According to r²SCAN+rVV10, CuPt-ordered InGaSb2 has a Re(ε) at 633 nm of 13 and an ε″(633 nm) of 14.

According to r2SCAN meta-GGA, HfCoZn intermetallic (P-62m) has a net spin magnetic moment including spin–orbit interaction of 0.17 μB per formula unit.

At the r²SCAN+rVV10 level, Cs3La2PaSe6 (cesium lanthanum protactinium selenide) (C2/m) shows a total DOS at the Fermi energy calculated with SOC of 0.56 per eV per atom.

At the r2SCAN meta-GGA level, CeNi2Sb2 (cerium nickel antimonide) (P4/nmm) shows an average volume per atom of 19.9 A^3/atom.

At the r2SCAN meta-GGA level, SrAl intermetallic (Cmcm) shows an electron occupation of the 3p subshell per aluminum atom of 2.9 and an occupied Al 3p band center relative to the Fermi level of -1.35 eV.

According to r2SCAN meta-GGA, CaTeO3 (P21) has an energy separation between the two highest valence bands of 0.19 eV.

According to r2SCAN meta-GGA, Pt2ZrIn intermetallic (Pmmn) has an electron occupation of the 5d subshell per platinum atom of 9.0, an occupied Pt 5d band center relative to the Fermi level of -3.80 eV, an electron occupation of the 4d subshell per zirconium atom of 3.0, an occupied Zr 4d band center relative to the Fermi level of -3.21 eV, an electron occupation of the 5s subshell per indium atom of 1.1 and an occupied In 5s band center relative to the Fermi level of -6.81 eV.

According to r2SCAN meta-GGA, LaPt2Au10 (Fmmm) has an absorption cross section per unit volume of a small sphere in water from 400 to 700 nm of 18 μm²/μm³ and an absorption cross section per unit volume of a small sphere in water from 700 to 1350 nm of 4.9 μm²/μm³.

According to r2SCAN meta-GGA, LaNb4O6 (lanthanum niobium oxide) (P4/mmm) has a K0 of 217 GPa.

At the r2SCAN meta-GGA level, V6CrSi (vanadium chromium silicide) (Amm2) shows an average Bader volume of V of 11.8 Å³, an average Bader volume of Cr of 13.8 Å³ and an average Bader volume of Si of 17.4 Å³.

At the r2SCAN meta-GGA level, Mg3IrPd2Ga3 intermetallic (P-62m) shows an elastic modulus c11 of 185 GPa, an elastic modulus c12 of 98.9 GPa, an elastic modulus c13 of 85.5 GPa, an elastic modulus c33 of 110 GPa and an elastic modulus c44 of 54.6 GPa.

According to r²SCAN+U shifted to the HSE06 gap, Fe3Al2Si3O12 (Cc) has a refractive index extrapolated to infinite wavelength of 1.80, an ion-clamped dielectric constant of 3.23, a n(589 nm) of 1.82, a constringence of 54, a direct absorption onset at α = 1 μm⁻¹ of 4.00 eV and a calculated absorption onset energy minus bandgap of 0.09 eV. In the lab, Fe3Al2Si3O12 (almandine garnet) shows a refractive index of 1.83 (single crystal, at 589 nm, natural mineral).

According to r2SCAN meta-GGA, YFeAl intermetallic (Imma) has an elastic modulus c11 of 176 GPa, an elastic modulus c12 of 30.2 GPa, an elastic modulus c13 of 39.6 GPa, an elastic modulus c22 of 161 GPa, an elastic modulus c23 of 60.3 GPa and an elastic modulus c33 of 138 GPa.

At the r2SCAN meta-GGA level, Y2Co2Ag (Cmmm) shows a bulk resistivity times mean free path along the axis where the product is largest of 35.4 ×10⁻¹⁶ Ω m².

According to r²SCAN+U, Ho2Fe2O7 (holmium iron oxide) (Fd-3m) has a Re(ε) at 633 nm of 2.9 and an ε″(633 nm) of 2.5.

At the HSE06 hybrid DFT level, Ca2AuTe (calcium gold telluride) (Cmcm) shows a calculated band gap in the presence of spin-orbit coupling of 0.00 eV.